Relaxed structures from a DFT study of Si on As's site at the perfect screw dislocation in GaAs (F-43m)

They can include metastable forms and reference structures, such as a clean host or a free molecule. Learned potentials proposed many of the starting structures, and made any amorphous part.

The defect in the dipole's cell (As287Ga288Si, charge -1), relaxed in r2SCAN:
576
Lattice="21.2493 -19.6576 2.0034 20.655 19.6576 -2.0062 0 0 16.0337" pbc="T T T"
Ga 30.107 10.233 -0.971
As 27.776 9.464 -0.755
Ga 13.84 6.893 -0.676
As 13.844 9.345 -0.745
As 25.468 6.18 -0.562
Ga 16.159 10.178 -0.592
Ga 23.125 10.261 -0.567
As 16.157 12.629 -0.557
Ga 25.429 13.558 -0.592
As 18.512 6.124 -0.503
Ga 20.823 6.965 -0.486
As 20.811 9.42 -0.528
As 23.115 12.718 -0.506
Ga 18.463 13.478 -0.47
Ga 18.542 3.672 -0.36
As 18.439 15.93 -0.326
Ga 20.736 16.784 -0.293
Ga 40.73 0.398 0.031
As 20.669 19.233 -0.027
Ga 5.788 0.484 0.112
Ga 29.996 0.538 0.278
As 25.697 -3.656 0.384
Ga 14.121 -2.953 0.381
As 5.687 2.924 0.385
Ga 35.977 3.603 0.426
Ga 28.013 -2.81 0.464
As 33.673 2.721 0.605
Ga 8.002 3.699 0.619
As 11.852 -3.881 0.693
As 8.009 6.165 0.733
As 30.405 -6.941 0.834
Ga 11.81 -6.297 0.774
Ga 31.291 6.953 0.906
As 10.336 9.405 0.982
As 31.291 9.413 0.984
As 9.459 -6.968 1.12
Ga 10.329 6.945 1.062
Ga 32.714 -6.133 1.194
As 28.943 6.25 1.217
Ga 12.668 10.181 1.209
As 32.701 -3.651 1.282
As 12.727 2.786 1.33
Ga 28.958 3.826 1.291
Ga 26.617 10.278 1.293
As 15.018 6.092 1.375
Ga 24.305 6.997 1.45
As 17.327 9.376 1.429
As 24.297 9.453 1.421
As 26.617 12.741 1.364
Ga 14.984 13.454 1.429
Ga 7.039 -2.766 1.528
Ga 15.031 3.635 1.521
As 21.993 6.155 1.526
Ga 17.334 6.922 1.478
Ga 19.639 10.217 1.478
As 19.627 12.671 1.528
Ga 21.935 13.514 1.524
As 4.739 -3.639 1.585
Ga 35.039 -2.912 1.574
As 26.665 2.906 1.579
As 10.711 -0.566 1.659
As 19.712 2.85 1.681
Ga 22.015 3.699 1.667
As 21.9 15.966 1.682
As 34.878 -0.469 1.899
Ga 12.945 0.371 1.917
Ga 26.606 0.437 1.898
As 17.502 -0.452 2.023
As 24.337 -0.397 1.983
Ga 2.286 0.438 2.007
Ga 19.795 0.403 1.969
Ga 37.21 0.362 1.998
As 6.958 -0.33 2.096
As 20.008 -16.806 2.295
Ga 22.306 -15.953 2.31
As 22.194 -3.691 2.287
Ga 17.569 -2.903 2.274
Ga 24.497 -2.837 2.323
As 22.283 -13.498 2.446
As 19.92 -6.988 2.442
Ga 22.23 -6.144 2.445
As 15.268 -3.751 2.403
As 37.165 2.809 2.387
Ga 4.532 3.732 2.408
Ga 17.621 -12.745 2.494
Ga 24.593 -12.66 2.518
As 17.617 -10.285 2.545
As 24.592 -10.202 2.547
Ga 19.93 -9.444 2.493
Ga 15.278 -6.205 2.54
As 15.308 -13.586 2.595
As 26.911 -6.902 2.603
As 29.268 -3.624 2.605
Ga 10.611 -2.912 2.612
Ga 26.906 -9.357 2.678
As 9.175 3.016 2.721
Ga 32.487 3.628 2.729
Ga 12.965 -9.477 2.761
As 12.968 -7.026 2.775
Ga 29.243 -6.092 2.78
As 32.476 6.098 2.837
Ga 30.035 0.6 2.884
Ga 30.112 10.248 3.04
Ga 9.076 0.611 3.067
As 11.523 6.111 3.135
As 33.921 -7.027 3.195
Ga 8.289 -6.099 3.188
As 30.135 3.005 3.248
Ga 11.524 3.645 3.229
Ga 13.842 6.922 3.336
Ga 27.784 7.007 3.275
As 13.832 9.382 3.267
As 27.784 9.464 3.27
As 8.314 -3.628 3.362
Ga 31.573 -2.909 3.35
As 25.469 6.186 3.448
Ga 16.154 10.192 3.413
Ga 23.123 10.252 3.442
As 16.145 12.646 3.449
Ga 25.427 13.548 3.409
As 18.506 6.111 3.505
Ga 20.818 6.956 3.52
As 20.81 9.411 3.48
As 23.114 12.707 3.5
Ga 18.456 13.485 3.539
As 36.221 -3.751 3.565
Ga 3.543 -2.833 3.65
As 16.218 2.811 3.585
Ga 25.492 3.731 3.566
Ga 38.522 -2.904 3.696
As 23.186 2.888 3.69
Ga 18.53 3.656 3.65
As 18.426 15.939 3.688
Ga 20.726 16.79 3.719
As 38.455 -0.453 3.946
As 27.914 -0.333 3.876
As 3.39 -0.394 3.993
As 20.958 -0.423 3.998
Ga 16.263 0.373 3.966
Ga 23.236 0.439 3.969
Ga 33.908 0.361 4.048
Ga 40.746 0.399 4.002
As 20.636 19.239 3.996
As 13.935 -0.481 4.069
Ga 5.655 0.441 4.077
As 23.481 -16.77 4.289
Ga 18.819 -16.004 4.329
As 18.735 -3.726 4.293
Ga 21.036 -2.872 4.262
As 31.668 -0.567 4.308
Ga 18.759 -6.18 4.441
As 25.691 -3.638 4.389
Ga 14.077 -2.926 4.389
Ga 27.996 -2.768 4.443
As 5.709 2.909 4.396
As 18.798 -13.545 4.476
As 25.761 -13.472 4.529
Ga 21.109 -12.699 4.459
As 21.103 -10.241 4.499
Ga 23.417 -9.399 4.534
As 16.451 -7.021 4.529
As 23.41 -6.941 4.474
Ga 35.983 3.625 4.455
Ga 14.144 -12.765 4.643
Ga 16.454 -9.477 4.566
Ga 25.725 -6.097 4.562
As 33.678 2.78 4.642
Ga 28.074 -12.651 4.699
As 14.144 -10.311 4.715
As 28.076 -10.199 4.705
As 11.743 -3.661 4.679
Ga 7.996 3.836 4.68
As 30.412 -6.964 4.849
Ga 11.758 -6.147 4.774
As 7.987 6.257 4.757
Ga 30.402 -9.418 4.934
Ga 31.285 6.935 4.905
As 10.339 9.416 4.993
As 31.287 9.399 4.986
As 9.45 -6.945 5.137
Ga 10.333 6.959 5.069
Ga 32.767 -6.292 5.197
As 28.963 6.159 5.237
As 32.807 -3.879 5.276
Ga 28.964 3.689 5.348
Ga 12.666 10.189 5.253
Ga 26.604 10.288 5.299
As 12.72 2.737 5.369
As 15.013 6.075 5.379
As 17.324 9.374 5.43
As 24.293 9.448 5.432
As 26.6 12.741 5.376
Ga 7.061 -2.809 5.501
Ga 15.029 3.611 5.536
As 21.987 6.156 5.534
Ga 17.329 6.917 5.484
Ga 24.299 6.991 5.46
Ga 19.639 10.216 5.483
As 19.63 12.672 5.531
Ga 14.983 13.45 5.454
Ga 21.941 13.518 5.528
As 4.748 -3.656 5.585
Ga 35.08 -2.955 5.59
As 26.644 2.921 5.587
Ga 9.042 0.558 5.673
As 19.71 2.85 5.686
Ga 22.014 3.702 5.67
As 21.913 15.973 5.681
As 35.14 -0.507 5.93
Ga 19.778 0.401 5.946
Ga 26.746 0.48 5.86
As 17.496 -0.461 5.971
As 6.836 -0.388 6.026
As 24.438 -0.38 5.986
Ga 37.382 0.37 6.019
Ga 12.85 0.331 6.132
Ga 2.275 0.437 6.051
As 20.005 -16.81 6.298
Ga 22.305 -15.962 6.312
As 22.208 -3.682 6.302
Ga 17.559 -2.908 6.269
Ga 24.513 -2.823 6.34
As 15.26 -3.76 6.384
As 37.192 2.807 6.392
Ga 4.527 3.729 6.39
As 22.284 -13.505 6.452
Ga 17.626 -12.737 6.505
Ga 24.594 -12.663 6.527
Ga 19.934 -9.439 6.504
As 19.926 -6.982 6.455
Ga 15.275 -6.215 6.535
Ga 22.238 -6.138 6.456
As 15.314 -13.571 6.614
As 17.621 -10.278 6.558
As 24.587 -10.208 6.554
As 26.9 -6.927 6.605
As 29.226 -3.65 6.586
Ga 12.96 -9.484 6.735
Ga 26.906 -9.384 6.68
As 12.957 -7.027 6.721
As 9.17 2.871 6.653
Ga 29.221 -6.107 6.779
Ga 10.609 -3.014 6.826
Ga 32.44 3.636 6.784
As 31.65 -0.59 6.902
As 32.459 6.104 6.852
Ga 30.106 10.234 7.044
As 10.696 -0.588 7.083
As 11.508 6.104 7.138
Ga 8.267 -6.106 7.209
Ga 31.568 -3.014 7.165
Ga 11.479 3.642 7.204
Ga 27.775 7.016 7.249
As 33.913 -7.019 7.269
As 30.126 2.867 7.335
Ga 13.84 6.892 7.341
As 13.844 9.344 7.271
As 27.776 9.465 7.262
As 8.271 -3.649 7.403
Ga 16.157 10.181 7.421
Ga 25.429 13.558 7.425
As 18.512 6.124 7.514
As 25.467 6.179 7.454
Ga 20.823 6.965 7.531
As 20.811 9.42 7.49
Ga 23.125 10.261 7.45
As 16.153 12.633 7.459
As 23.114 12.717 7.512
Ga 18.461 13.477 7.545
As 36.214 -3.759 7.609
Ga 3.56 -2.826 7.65
As 16.242 2.818 7.601
Ga 25.485 3.724 7.601
Ga 38.513 -2.909 7.722
As 23.177 2.887 7.694
Ga 18.541 3.672 7.657
As 18.438 15.928 7.695
Ga 20.736 16.782 7.722
Ga 33.81 0.316 7.855
Ga 23.228 0.436 7.94
As 38.447 -0.463 8.023
As 3.49 -0.382 8.003
As 20.931 -0.42 7.99
As 27.787 -0.39 7.963
Ga 16.427 0.382 7.97
Ga 40.727 0.396 8.044
As 20.669 19.231 7.984
As 14.186 -0.503 8.056
Ga 5.79 0.484 8.128
As 23.471 -16.769 8.302
Ga 18.833 -15.995 8.341
As 18.72 -3.721 8.298
Ga 21.022 -2.869 8.265
Ga 29.999 0.551 8.326
Ga 18.749 -6.177 8.448
As 25.699 -3.656 8.401
Ga 14.121 -2.953 8.399
As 5.687 2.923 8.402
As 18.805 -13.54 8.484
As 25.762 -13.472 8.54
Ga 21.114 -12.699 8.465
As 21.105 -10.243 8.507
Ga 23.417 -9.403 8.544
As 16.438 -7.015 8.539
As 23.409 -6.948 8.484
Ga 28.017 -2.812 8.489
Ga 35.978 3.599 8.457
Ga 16.444 -9.474 8.576
Ga 25.724 -6.11 8.57
As 33.67 2.729 8.625
Ga 8.002 3.698 8.636
Ga 14.13 -12.752 8.657
Ga 28.069 -12.63 8.743
As 14.123 -10.286 8.723
As 28.075 -10.181 8.73
As 11.852 -3.881 8.71
As 8.008 6.163 8.75
Ga 11.81 -6.297 8.79
Ga 30.409 -9.406 8.947
As 30.404 -6.944 8.853
Ga 31.287 6.958 8.921
As 10.334 9.403 8.999
As 31.289 9.416 8.998
As 9.458 -6.967 9.136
Ga 10.328 6.943 9.079
Ga 32.713 -6.139 9.218
As 28.941 6.252 9.233
Ga 12.666 10.179 9.226
As 32.699 -3.658 9.314
As 12.727 2.786 9.347
Ga 28.955 3.828 9.31
Ga 26.617 10.279 9.31
As 15.018 6.093 9.392
As 17.325 9.379 9.444
As 24.297 9.453 9.438
As 26.616 12.741 9.381
Ga 14.981 13.462 9.447
Ga 7.039 -2.766 9.545
Ga 15.031 3.636 9.538
As 21.992 6.155 9.543
Ga 17.333 6.925 9.494
Ga 24.305 6.997 9.466
Ga 19.637 10.22 9.494
As 19.624 12.673 9.546
Ga 21.932 13.516 9.541
As 4.739 -3.639 9.603
Ga 35.038 -2.921 9.611
As 26.663 2.904 9.595
As 10.711 -0.566 9.676
As 19.711 2.851 9.698
Ga 22.015 3.699 9.683
As 21.897 15.967 9.699
As 34.874 -0.482 9.919
Ga 12.945 0.371 9.934
Ga 26.606 0.435 9.913
As 17.502 -0.452 10.04
As 24.337 -0.398 9.997
Ga 2.285 0.437 10.019
Ga 19.795 0.404 9.986
Ga 37.208 0.359 10.036
As 6.958 -0.331 10.113
As 20.003 -16.81 10.314
Ga 22.304 -15.956 10.327
As 22.194 -3.693 10.303
Ga 17.569 -2.903 10.291
Ga 24.496 -2.838 10.339
As 15.268 -3.751 10.42
As 37.16 2.806 10.416
Ga 4.53 3.73 10.424
As 22.28 -13.501 10.463
Ga 17.62 -12.749 10.513
Ga 24.591 -12.663 10.535
Ga 19.929 -9.447 10.51
As 19.919 -6.99 10.459
Ga 22.229 -6.146 10.461
As 15.306 -13.589 10.612
As 17.616 -10.288 10.561
As 24.59 -10.204 10.563
As 26.908 -6.905 10.62
Ga 15.278 -6.205 10.556
As 29.27 -3.625 10.624
Ga 10.61 -2.912 10.629
Ga 26.903 -9.36 10.695
As 9.175 3.015 10.738
Ga 12.965 -9.477 10.778
As 12.968 -7.026 10.791
Ga 29.24 -6.093 10.799
Ga 32.479 3.642 10.766
Ga 30.032 0.599 10.929
As 32.471 6.109 10.851
Ga 9.075 0.61 11.084
Ga 30.112 10.249 11.057
As 33.919 -7.031 11.216
Ga 8.288 -6.099 11.205
Ga 11.523 3.645 11.246
As 11.522 6.111 11.153
As 30.128 3.007 11.268
Ga 27.784 7.008 11.293
As 13.832 9.382 11.284
As 27.784 9.465 11.287
As 8.314 -3.628 11.379
Ga 31.572 -2.906 11.389
Ga 13.841 6.923 11.353
Ga 16.153 10.196 11.43
Ga 25.425 13.549 11.426
As 18.505 6.113 11.521
As 25.468 6.186 11.465
Ga 20.817 6.958 11.537
As 20.808 9.413 11.496
Ga 23.122 10.253 11.459
As 16.142 12.649 11.467
As 23.112 12.709 11.517
As 36.209 -3.753 11.605
As 16.218 2.812 11.602
Ga 25.491 3.731 11.583
Ga 18.452 13.491 11.557
Ga 38.509 -2.899 11.712
Ga 3.541 -2.833 11.666
As 23.186 2.888 11.706
Ga 18.53 3.658 11.666
As 18.419 15.943 11.706
Ga 20.718 16.792 11.737
As 27.904 -0.335 11.894
As 38.463 -0.454 11.973
As 3.387 -0.394 12.008
As 20.958 -0.424 12.014
Ga 16.263 0.373 11.983
Ga 23.236 0.438 11.983
Ga 40.744 0.395 12.013
As 20.635 19.241 12.012
As 13.936 -0.481 12.086
Ga 33.942 0.343 12.115
Ga 5.652 0.44 12.093
As 23.479 -16.772 12.306
As 18.735 -3.726 12.309
Ga 21.036 -2.873 12.278
As 31.675 -0.56 12.324
Ga 18.815 -16.008 12.353
As 25.689 -3.64 12.405
Ga 14.077 -2.925 12.406
As 5.708 2.909 12.412
As 18.796 -13.547 12.495
As 25.758 -13.474 12.545
Ga 21.107 -12.701 12.477
As 21.101 -10.243 12.516
As 16.451 -7.021 12.546
As 23.408 -6.943 12.49
Ga 18.759 -6.181 12.457
Ga 27.994 -2.771 12.461
Ga 35.974 3.622 12.495
Ga 16.454 -9.477 12.583
Ga 23.415 -9.401 12.551
Ga 25.723 -6.098 12.579
Ga 14.143 -12.766 12.664
Ga 28.071 -12.654 12.715
As 14.144 -10.311 12.731
As 28.072 -10.203 12.721
As 11.743 -3.661 12.696
As 33.667 2.783 12.661
Ga 7.995 3.835 12.697
Ga 11.758 -6.146 12.791
As 7.986 6.257 12.773
As 30.407 -6.971 12.865
Ga 31.285 6.938 12.926
Ga 30.398 -9.421 12.951
As 10.338 9.416 13.009
As 31.287 9.401 13.003
Ga 10.332 6.959 13.086
As 9.45 -6.944 13.154
Ga 32.758 -6.29 13.213
As 32.82 -3.887 13.291
As 28.963 6.16 13.255
Ga 12.665 10.192 13.27
Ga 26.605 10.288 13.316
As 12.72 2.737 13.386
Ga 28.963 3.691 13.37
As 15.013 6.075 13.396
As 17.324 9.376 13.447
As 24.293 9.448 13.448
As 26.6 12.741 13.393
Ga 7.059 -2.809 13.519
Ga 17.329 6.918 13.501
Ga 24.299 6.991 13.477
Ga 19.638 10.219 13.5
As 19.629 12.675 13.547
Ga 14.985 13.456 13.476
Ga 21.94 13.52 13.545
As 4.745 -3.655 13.602
Ga 35.066 -2.864 13.614
As 26.643 2.922 13.605
Ga 15.028 3.611 13.553
As 21.987 6.156 13.55
Ga 9.04 0.557 13.69
As 19.71 2.851 13.703
Ga 22.015 3.702 13.686
As 21.91 15.976 13.698
Si 35.149 -0.492 13.937
Ga 26.739 0.481 13.876
As 17.497 -0.46 13.987
As 6.833 -0.388 14.043
As 24.433 -0.381 14.002
Ga 37.321 0.347 14.04
Ga 19.779 0.401 13.963
Ga 12.85 0.331 14.149
Ga 2.272 0.437 14.068
As 20.004 -16.812 14.318
Ga 22.302 -15.963 14.329
As 22.207 -3.682 14.319
Ga 17.559 -2.908 14.285
As 15.26 -3.76 14.401
Ga 24.512 -2.824 14.356
As 37.204 2.802 14.415
Ga 4.527 3.73 14.406
As 22.284 -13.506 14.47
Ga 17.624 -12.736 14.525
Ga 24.593 -12.664 14.543
Ga 19.933 -9.438 14.522
As 19.925 -6.981 14.472
Ga 22.237 -6.138 14.473
As 15.313 -13.571 14.633
As 17.621 -10.277 14.575
As 24.586 -10.209 14.571
As 26.897 -6.929 14.622
Ga 15.275 -6.214 14.551
As 29.222 -3.652 14.598
Ga 26.904 -9.385 14.696
As 12.958 -7.027 14.738
As 9.17 2.871 14.67
Ga 12.96 -9.483 14.752
Ga 29.217 -6.107 14.793
Ga 10.608 -3.014 14.843
Ga 32.447 3.635 14.796
As 31.662 -0.584 14.912
As 32.459 6.105 14.871
As 10.696 -0.588 15.099
Ga 8.267 -6.106 15.227
Ga 31.565 -3.003 15.159
Ga 11.479 3.643 15.221
As 11.508 6.104 15.155
As 33.915 -7.017 15.283
Ga 27.776 7.016 15.267
As 8.271 -3.649 15.419
As 30.129 2.867 15.352
As 36.21 -3.76 15.612
As 16.242 2.818 15.618
Ga 25.485 3.724 15.619
Ga 38.501 -2.899 15.741
Ga 3.558 -2.825 15.667
As 23.177 2.887 15.711
Ga 33.889 0.334 15.803
As 38.458 -0.451 16.03
As 3.487 -0.381 16.021
As 20.931 -0.419 16.007
As 27.776 -0.39 15.979
Ga 16.427 0.382 15.987
Ga 23.228 0.436 15.958
As 14.186 -0.503 16.073
As 23.472 -16.768 16.318
As 18.72 -3.72 16.315
Ga 21.023 -2.868 16.282
Ga 18.83 -15.988 16.359
As 18.81 -13.534 16.502
Ga 21.115 -12.694 16.482
As 21.107 -10.24 16.524
As 23.409 -6.947 16.501
Ga 18.75 -6.176 16.465
As 25.762 -13.471 16.557
Ga 16.444 -9.472 16.593
Ga 23.419 -9.401 16.561
As 16.438 -7.014 16.556
Ga 25.724 -6.109 16.586
Ga 14.13 -12.75 16.674
As 14.123 -10.284 16.74
As 28.076 -10.18 16.746
Ga 28.069 -12.629 16.759
Ga 30.409 -9.404 16.962
